{"compound": "Ru₄YP₂", "space_group": "P4₂/mnm", "method": "r2SCAN", "energy of formation [eV per atom]": -0.8}
{"compound": "IrLaAs", "space_group": "P6₃/mmc", "method": "r2SCAN", "energy of formation [eV per atom]": -1.1}
{"compound": "Ce4SbTe3", "space_group": "I4/mmm", "method": "r2SCAN+rVV10", "energy of formation [eV per atom]": -1.6}
{"compound": "Ru₅ZrHf₂B₂", "space_group": "P4/mbm", "method": "r2SCAN", "energy of formation [eV per atom]": -0.7}
{"compound": "In₂RuY₈", "space_group": "C2/m", "method": "r2SCAN", "energy of formation [eV per atom]": -0.3}
{"compound": "Rh₂Ni₅Mn", "space_group": "Pbam", "method": "r2SCAN", "energy of formation [eV per atom]": -0.1}
{"compound": "Zr5Ga2Al", "space_group": "I4/mcm", "method": "r2SCAN", "energy of formation [eV per atom]": -0.5}
{"compound": "Na6Ca3U2O12", "space_group": "C2", "method": "r2SCAN", "energy of formation [eV per atom]": -2.8}
{"compound": "CuNi₄Mn", "space_group": "P2₁/m", "method": "r2SCAN", "energy of formation [eV per atom]": -0.1}
{"compound": "Au₂ThGd", "space_group": "Pmn2₁", "method": "r2SCAN", "energy of formation [eV per atom]": -0.8}
{"compound": "AlPSeS₃", "space_group": "P1", "method": "r2SCAN", "energy of formation [eV per atom]": -0.6}
{"compound": "AcIn₂TlI₆", "space_group": "R3", "method": "r2SCAN+rVV10", "energy of formation [eV per atom]": -1.0}
{"compound": "Ba2LaAg", "space_group": "P4mm", "method": "r2SCAN", "energy of formation [eV per atom]": -0.1}
{"compound": "Ga₄InAu₃La₂", "space_group": "P4̄m2", "method": "r2SCAN", "energy of formation [eV per atom]": -0.7}
{"compound": "Ga₈FeTb₂", "space_group": "P4/mmm", "method": "r2SCAN", "energy of formation [eV per atom]": -0.5}
{"compound": "GaMg₂Sr", "space_group": "Cmcm", "method": "r2SCAN", "energy of formation [eV per atom]": -0.3}